[r²SCAN+rVV10] bare Cu2O(111), C atom (in C6H16NSi; bonded to 3 H and C; one of 4 alike) of reacted SiH3(NiPr2) (split into C6H16NSi (on Cu and O) and H (on Cu)), coverage 0.81 per nm² (remark: another termination may be more stable; the surface is metastable, as it has a lower form; includes a rearrangement of the slab; other products may be lower): C–H bond length = 1.09 Å, C–C bond length = 1.52 Å, height along the surface normal, measured from the adsorbate-free slab's topmost heavy atom = 2.0 Å
[r²SCAN-D4/SMD//B3LYP-D4 with no outer waters and a literature proton hydration energy] acid–base equilibrium [Fe(C3H4N2)2(H2O)4]³⁺ ⇌ H⁺ + [Fe(C3H4N2)2(OH)(H2O)3]²⁺ in aqueous medium, ligand, in any protonation state: imidazole (remark: the same calculation in ωB97M-V/SMD missed its lab check; the method's mean absolute error on like measurements is 4.0 log units): acid ionization constant (pK_a) at 25 °C = -4.7
[r²SCAN] amorphous In-Ga-Zn oxide (In:Ga:Zn = 5:1:3), O atom (bonded to 2 In and 2 Zn; 3.28 Å from the defect) at an O vacancy (charge 0; the missing O was bonded to 1 In, 1 Ga and 1 Zn; nearest metals Ga at 1.4 Å, Zn at 1.6 Å, In at 2.1 Å, Zn at 3.3 Å and Zn at 3.4 Å) (remark: not checked against measurements; a learned potential made the glass; with the core hole its sign may differ): ΔEB(O 1s, initial state) with respect to the pristine-film O average = 0.23 eV, ΔEB(O 1s, initial state) with respect to the same site in the defect-free cell = -0.05 eV
[DD-PBE0 on HSE06 geometries] alpha-aluminium oxide, complex of a Cl-on-O substitution and a Ga-on-Al substitution, charge +2, spin 1/2, about C1 symmetry, nucleus: Al with 6 O at 1.83 to 1.98 Å, 1.94 Å from the atom with the most spin (remark: the sign means little, as η is near 1): ²⁷Al CQ = 3.08 MHz
[DD-r²SCAN + one-dimensional multiphonon theory with HSE06 coupling] zinc-blende gallium(III) phosphide (F-43m), Pt-on-Ga substitution, net spin 1 μB at charge -2 and 0 μB at charge -3 (remark: such values missed their lab check badly, and real capture can be far faster): direct non-radiative multiphonon capture cross-section for electrons at room temperature, defect initially in charge state -2 = 2.7e-18 cm²
[r²SCAN] amorphous multicomponent oxide with In, Ga and Zn cations in a mole ratio of 2:1:3, Ga atom (bonded to 4 O; to 5 O without the defect; 2.24 Å from the defect) at an O vacancy (charge +2; the missing O was bonded to 1 Ga and 3 Zn; nearest metals Zn at 2.2 Å, Ga at 2.2 Å, Zn at 2.2 Å, Zn at 2.6 Å and Ga at 3.2 Å) (remark: not checked against measurements; a learned potential made the glass; includes a lasting rearrangement of the glass; without the cell's charged background, about 0.2 eV higher per unit of positive charge; with the core hole its sign may differ): ΔEB(Ga 1s, initial state) with respect to the pristine-film Ga average = 0.28 eV, ΔEB(Ga 1s, initial state) with respect to the same site in the defect-free cell = 0.16 eV
[r²SCAN+rVV10//rev-vdW-DF2] the reaction ScCp2Cl(g) + 19/4 [AlH(CH3)2]2(g) → Al3Sc(s) + 2 AlCp(g) + 7/2 Al(CH3)3(g) + AlCl(g) + 1/2 H2(g) + 17/2 CH4(g) (remark: this method missed its lab check, putting depositions too far uphill): electronic energy change of the reaction, ΔE = 2.76 eV, free energy change of the reaction at 200 °C, 1 bar of each gas = -2.72 eV, free energy change of the reaction at 300 °C, 1 bar of each gas = -3.89 eV, free energy change of the reaction at 400 °C, 1 bar of each gas = -5.04 eV
[PBEsol ΔSCF on r²SCAN+rVV10 geometries] hydroxyl-covered monoclinic ZrO2(-111) with a bridging OH density of 4.5 × 10¹⁴ cm⁻², surface Zr atom (bonded to 6 O, and to N of the adsorbate; 1.5 Å below the adsorbate-free surface's top heavy atom) beside the adsorbed product of the step O-Zr(C5H5)(NMe2)2* + O3 → O-Zr(C5H5)(NMe2)(NMeCH2-OOOH)* (earlier: ZrCp(NMe2)3 binds at O-H and loses NMe2 as HNMe2), coverage 0.75 per nm² (remark: its lab check passed, but had no case like this; its calibration, in a metal, may not carry over; the product may have lower forms; less sure for a transition metal in a compound): Zr 3d5/2 BE (vs. E_vac of the adsorbate-free surface, one-point calibration to experiment) = 185.56 eV